First-principles data

amorphous In-Ga-Zn oxide (In:Ga:Zn = 1:3:2), O atom (bonded to 2 Ga and 1 Zn; 2.28 Å from the defect) at interstitial H (charge -1; as a hydroxyl; nearest metals Zn at 2.6 Å, In at 2.6 Å, In at 2.7 Å, Ga at 3.0 Å and Ga at 3.1 Å); r²SCAN (remark: not checked against measurements; a learned potential made the glass; metals trap two of the electrons, and in HSE06 such forms are almost never as stable as charge +1; without the cell's charged background, about 0.2 eV higher per unit of positive charge; with the core hole its sign may differ); initial-state O 1s binding-energy shift (relative to its element's mean in the defect-free film) 0.29 eV; initial-state O 1s binding-energy shift (relative to the same atom without the defect) 0.19 eV
amorphous oxide with a metal composition of In:Ga:Zn = 2:3:1, Ga atom (neighbours O at 1.82, 1.83 and 1.88 Å; H at 1.54 Å; nearest metal Ga at 2.95 Å; 1.54 Å from the defect) at an O vacancy holding one H (charge -1; as H on metal; the missing O was bonded to 1 In and 2 Ga; nearest metals Ga at 1.8 Å, Ga at 1.8 Å, In at 2.1 Å, Ga at 3.6 Å and Ga at 3.6 Å); HSE06 ΔSCF on r2SCAN geometries (remark: not checked against measurements; a learned potential made the glass; it may ionize in a larger cell; metals trap two of the electrons, and in HSE06 such forms are almost never as stable as charge +1; without the cell's charged background, about 0.2 eV higher per unit of positive charge); core-level Ga 2p binding-energy shift (relative to its element's mean in the defect-free film) -0.45 eV
amorphous oxide with a metal composition of In:Ga:Zn = 3:1:2, O atom (bonded to 1 In, 1 Ga and 1 Zn; 2.86 Å from the defect) at an O vacancy holding one H (charge +1; as H on metal; the missing O was bonded to 1 In, 1 Ga and 2 Zn; nearest metals Zn at 2.0 Å, Zn at 2.0 Å, In at 2.5 Å, Ga at 2.9 Å and Ga at 3.2 Å); r²SCAN (remark: such values missed their lab check; a learned potential made the glass); quadrupole coupling C_Q of ¹⁷O 5.28 MHz; field-gradient asymmetry η 0.57
the reaction CCHCHCHC(C)O* → CCHCHCC(C)O* + H* on Ir(211); non-spin-polarized r2SCAN+rVV10//rev-vdW-DF2 (remark: the same calculation in rev-vdW-DF2 missed its lab check; these minima needn't be the lowest); forward barrier from the local minimum just before the transition state 0.551 eV; reverse barrier from the local minimum just after the transition state 0.827 eV